Computed values

DFT (r2SCAN) gives SrLa2ZnO5 (space group I4/mcm) a bulk modulus of 113 GPa.